DFT results

Compound  Symmetry  Method  Result
CaAg₈Al₄  I4/mmm  DFT-r2SCAN  interband part of Im ε(ω) at a photon energy of 3 eV 8.3; interband part of Im ε(ω) at a photon energy of 5 eV 4.8
Zr2TiPd4P4  Pm  DFT-r2SCAN  interband part of Im ε(ω) at a photon energy of 0.5 eV 22; interband part of Im ε(ω) at a photon energy of 0.75 eV 28; interband part of Im ε(ω) at a photon energy of 1 eV 30; interband part of Im ε(ω) at a photon energy of 1.25 eV 26; interband part of Im ε(ω) at a photon energy of 1.5 eV 26; interband part of Im ε(ω) at a photon energy of 2 eV 23
Ba3Ag2Sn2  C2/m  DFT-r2SCAN  interband part of Im ε(ω) at a photon energy of 3 eV 7.0; interband part of Im ε(ω) at a photon energy of 5 eV 5.6
MgRhPdZn  F4̄3m  DFT-r2SCAN  interband part of Im ε(ω) at a photon energy of 3 eV 11; interband part of Im ε(ω) at a photon energy of 5 eV 6.0
Co₂PtTe₄  Fd3̄m  DFT-r2SCAN  interband part of Im ε(ω) at a photon energy of 0.5 eV 42; interband part of Im ε(ω) at a photon energy of 0.75 eV 38; interband part of Im ε(ω) at a photon energy of 1 eV 22; interband part of Im ε(ω) at a photon energy of 1.25 eV 20; interband part of Im ε(ω) at a photon energy of 1.5 eV 18; interband part of Im ε(ω) at a photon energy of 2 eV 19
Ba₂CuGa₄Ge₃  P4̄m2  DFT-r2SCAN  interband part of Im ε(ω) at a photon energy of 0.5 eV 64; interband part of Im ε(ω) at a photon energy of 0.75 eV 38; interband part of Im ε(ω) at a photon energy of 1 eV 32; interband part of Im ε(ω) at a photon energy of 1.25 eV 25; interband part of Im ε(ω) at a photon energy of 1.5 eV 28; interband part of Im ε(ω) at a photon energy of 2 eV 20
MnNiRhGa  F-43m  DFT-r2SCAN  interband part of Im ε(ω) at a photon energy of 0.5 eV 31; interband part of Im ε(ω) at a photon energy of 0.75 eV 15; interband part of Im ε(ω) at a photon energy of 1 eV 13; interband part of Im ε(ω) at a photon energy of 1.25 eV 14; interband part of Im ε(ω) at a photon energy of 1.5 eV 17; interband part of Im ε(ω) at a photon energy of 2 eV 16
Ti6Au2ON  Fm-3m  DFT-r2SCAN  interband part of Im ε(ω) at a photon energy of 0.5 eV 43; interband part of Im ε(ω) at a photon energy of 0.75 eV 38; interband part of Im ε(ω) at a photon energy of 1 eV 32; interband part of Im ε(ω) at a photon energy of 1.25 eV 28; interband part of Im ε(ω) at a photon energy of 1.5 eV 27; interband part of Im ε(ω) at a photon energy of 2 eV 22
La₂YPd₂  P4/mbm  DFT-r2SCAN  interband part of Im ε(ω) at a photon energy of 0.5 eV 72; interband part of Im ε(ω) at a photon energy of 0.75 eV 52; interband part of Im ε(ω) at a photon energy of 1 eV 38; interband part of Im ε(ω) at a photon energy of 1.25 eV 36; interband part of Im ε(ω) at a photon energy of 1.5 eV 23; interband part of Im ε(ω) at a photon energy of 2 eV 16
W7Mo  Im-3m  DFT-r2SCAN  interband part of Im ε(ω) at a photon energy of 3 eV 20; interband part of Im ε(ω) at a photon energy of 5 eV 22
MgZrPt  Pnma  DFT-r2SCAN  interband part of Im ε(ω) at a photon energy of 0.5 eV 77; interband part of Im ε(ω) at a photon energy of 0.75 eV 57; interband part of Im ε(ω) at a photon energy of 1 eV 39; interband part of Im ε(ω) at a photon energy of 1.25 eV 30; interband part of Im ε(ω) at a photon energy of 1.5 eV 27; interband part of Im ε(ω) at a photon energy of 2 eV 19
La₂GaP  Cmcm  r2SCAN+rVV10  interband part of Im ε(ω) at a photon energy of 0.5 eV 27; interband part of Im ε(ω) at a photon energy of 0.75 eV 11; interband part of Im ε(ω) at a photon energy of 1 eV 7.3; interband part of Im ε(ω) at a photon energy of 1.25 eV 9.8; interband part of Im ε(ω) at a photon energy of 1.5 eV 13; interband part of Im ε(ω) at a photon energy of 2 eV 11
LaNiPdSb₂  P4/nmm  DFT-r2SCAN  interband part of Im ε(ω) at a photon energy of 0.5 eV 74; interband part of Im ε(ω) at a photon energy of 0.75 eV 39; interband part of Im ε(ω) at a photon energy of 1 eV 25; interband part of Im ε(ω) at a photon energy of 1.25 eV 16; interband part of Im ε(ω) at a photon energy of 1.5 eV 16; interband part of Im ε(ω) at a photon energy of 2 eV 15
Ti₂MoFe  P4/mmm  DFT-r2SCAN  interband part of Im ε(ω) at a photon energy of 0.5 eV 101; interband part of Im ε(ω) at a photon energy of 0.75 eV 77; interband part of Im ε(ω) at a photon energy of 1 eV 54; interband part of Im ε(ω) at a photon energy of 1.25 eV 35; interband part of Im ε(ω) at a photon energy of 1.5 eV 28; interband part of Im ε(ω) at a photon energy of 2 eV 20
Y3Mg2Zn  P4/mmm  DFT-r2SCAN  interband part of Im ε(ω) at a photon energy of 0.5 eV 56; interband part of Im ε(ω) at a photon energy of 0.75 eV 29; interband part of Im ε(ω) at a photon energy of 1 eV 23; interband part of Im ε(ω) at a photon energy of 1.25 eV 27; interband part of Im ε(ω) at a photon energy of 1.5 eV 23; interband part of Im ε(ω) at a photon energy of 2 eV 16
TiO  P6̄m2  r2SCAN+U  interband part of Im ε(ω) at a photon energy of 3 eV 19; interband part of Im ε(ω) at a photon energy of 5 eV 2.3